{"formula": "bixbyite In2O3", "sg": "Ia-3", "case": "C on O's site next to Ge on In's site, charge +3, C1 symmetry, local vibrational mode: the 4th highest of 4", "xc": "r2SCAN", "KE(defect C)/KE(mode)": 0.56, "mode KE fraction on one nearby O": 0.15, "fractional contribution to the kinetic energy of the mode from one oxygen atom located 1.28 Å from the defect carbon": 0.12, "fractional contribution to the kinetic energy of the mode from one oxygen atom located 1.29 Å from the defect carbon": 0.06, "vibration angle of the defect's C atom from a ⟨110⟩ direction [°]": 8}
{"formula": "scission of a ring bond in cyclo[C(CC)CCCCHCH]*, yielding CCHCHC(CC)CC*, on Ru(10-11)", "xc": "harmonic transition-state theory on r²SCAN+rVV10//rev-vdW-DF2", "remark": "the same calculation in rev-vdW-DF2 missed its lab check on barriers", "log₁₀ of the forward rate constant k_f (s⁻¹) at 200 °C": 5.3, "log₁₀ of the forward rate constant k_f (s⁻¹) at 300 °C": 6.7, "log₁₀ of the forward rate constant k_f (s⁻¹) at 400 °C": 7.7, "common logarithm of the rate constant of the back reaction in s⁻¹ at 300 °C": -1.8}
{"formula": "a-HfO2 with an OH site density of 6.7 sites/nm²", "case": "full inhibitor layer of pinacolborane (bound by HBpin + H* → BC6H12O2* + H2), surface cell area 1.19 nm², 3.3 molecules nm⁻²", "xc": "r²SCAN+rVV10", "remark": "one patch of a glass that a learned potential made; sensitive to the site; the full layer is bonded otherwise than a lone molecule", "mean boron-oxygen bond length to the surface [Å]": 1.34, "average Bader partial charge of the largest surface-bound fragment of a molecule [e]": 0.80, "change in cell dipole moment relative to the uninhibited surface, positive with the positive end outward [e Å]": 0.44}
{"formula": "ZrO2 (polar orthorhombic, No. 29) doped with Lu and Nb on 12.5% and 12.5% of the cation sites respectively", "case": "zero stress, single Zr24Lu4Nb4O64 SQS, homogeneous polarization switching via the tetragonal phase", "xc": "r2SCAN", "remark": "not checked against measurements", "polarization reversal barrier [meV per formula unit]": 29.7, "E_reversed − E_initial (dopants fixed in place) [meV per formula unit]": -1.4, "P_s along c (ΔP/2) [μC/cm²]": 51.1}
{"formula": "C-doped Ge (Fd-3m, 3.4×10²⁰ cm⁻³, 0.781 at.% substitutional C)", "case": "periodic charge-neutral doping, pristine r2SCAN lattice constants, SOC not included, using the L-valley conduction band edge", "xc": "r2SCAN", "remark": "not checked against measurements", "position of the Γ conduction-band minimum relative to E_c before doping [eV]": -0.061, "Δ(E_Γ − E_c) of the Γ conduction valley on doping [eV]": -0.082, "energy of the Δ valley (0.81 of the way from Γ to X) above the conduction band minimum in the undoped host [eV]": 0.346, "change in E_valley − E_c on doping for the conduction valley at k = 0.81 ΓX [eV]": 0.024}
{"formula": "RhCl(CO)2* + B* → Rh(CO)2* + BCl* on Rh(111) predosed to 23.8 B per nm²", "case": "supercell area of 1.01 nm²", "xc": "RPBE//rev-vdW-DF2", "remark": "the layer has a lower arrangement that the search missed; the barrier may be too high, as the path starts above the reactants' lowest state; the surface itself rearranges; the layer rearranges into a lower form than its reference", "E_TS(covered) − E_TS(clean), both relative to the gas phase [eV]": 0.56}
{"formula": "amorphous multicomponent oxide with In, Ga and Zn cations in a mole ratio of 1:1:2", "case": "O atom (bonded to 2 In and 2 Zn; 3.29 Å from the defect) at interstitial H (charge +1; as a hydroxyl; nearest metals Zn at 2.3 Å, In at 2.6 Å, In at 2.8 Å, Ga at 2.8 Å and Zn at 3.3 Å)", "xc": "LAK on r²SCAN geometries", "remark": "such values missed their lab check; a learned potential made the glass", "¹⁷O NMR quadrupolar coupling parameter C_Q [MHz]": 2.46}
{"formula": "TiN(001)/m-HfO2(010)/TiN(001) stack with 3.7 extra O atoms per nm²", "case": "Ti atom (bonded to 6 N at 2.10 to 2.15 Å; 4.2 Å into the electrode from the electrode's outer plane) in a stack", "xc": "r2SCAN", "remark": "one small model of the interface", "q_Bader(Ti) in the ground state [e]": 1.79}
{"formula": "adsorbed CH3OH on Ni–Si-terminated NiSi(010) (lattice constants ordered b < a < c)", "xc": "rev-vdW-DF2", "change in zero-point energy upon adsorption [eV]": 0.02, "net QTAIM charge on the adsorbate [e]": -0.15, "work function shift on adsorption at 1 adsorbate per 1.16 nm² [eV]": -0.76, "highest unscaled harmonic adsorbate frequency ω_max [cm⁻¹]": 3074}
{"formula": "substitutional Mg at the Ti site 4.0 Å below the Al-terminated Al3Ti(110) surface", "xc": "RPBE on rescaled rev-vdW-DF2 geometries", "remark": "the same calculation in rev-vdW-DF2 missed its lab check on pure metals", "reaction energy ΔE for host + Mg(s) → Mg-substituted host + Ti(s) [eV]": 1.48}
{"formula": "the reaction C2H4* → 2 CH2* on Al/Sc-terminated Al3Sc(111)", "xc": "RPBE//rev-vdW-DF2", "E_a from the adsorbed reactant [eV]": 1.41, "transition-state energy relative to the gas-phase reactant [eV]": 1.15}
{"formula": "gas-phase reaction AlF3 → AlF2 + F", "xc": "a collision-limit estimate on r²SCAN-D4//PBE0-D3(BJ) with Lindemann falloff", "remark": "not checked against measurements", "lg(k_upper / s⁻¹) at 300 °C, 100 Pa of N2": -43.1}
{"formula": "m-phase ZrO2 (P21/c) with a cerium content of 12.5% of all cations", "case": "zero pressure, one Zr28Ce4O64 SQS", "xc": "r2SCAN", "pseudocubic lattice parameter, shortest axis [Å]": 5.220, "intermediate pseudo-cubic cell parameter [Å]": 5.239, "longest pseudocubic lattice constant [Å]": 5.404}
{"formula": "SiO2 (amorphous, 4.1 surface OH per nm²)", "case": "Si atom (in C3H9Si; bonded to 3 C, and to O of the surface) of the adsorbed product of the step O-H* + SiMe3Cl → O-SiMe3* + HCl, adsorbate coverage of 0.69 per nm²", "xc": "PBEsol ΔSCF on r²SCAN+rVV10 geometries", "remark": "not checked against measurements; one small patch, and a learned potential made the glass; the surface is metastable, as it has a lower form; the product may have lower forms", "shift of the silicon 2p3/2 binding energy from that of silicon bonded to 3 C and one Cl in trimethylsilyl chloride vapour [eV]": -0.37}
{"formula": "Si vacancy near the interface of SiO2 on Si(001) under 1.5% biaxial compression", "case": "d = 7.7 Å into Si from interface 1, 4 bonded Si neighbours", "xc": "HSE06", "remark": "one site in one model; shallow levels aren't counted", "q(E_F = E_VBM), Si [e]": 0.00, "equilibrium charge state at E_F = E_C in Si [e]": -2}
{"formula": "tetragonal tungsten disilicide (WSi2)", "sg": "I4/mmm", "case": "C11b-type structure, fully relaxed shear deformation in the (110)[1-11] system", "xc": "r2SCAN", "remark": "not checked against measurements", "γ_eng at τ_peak [%]": 24.5}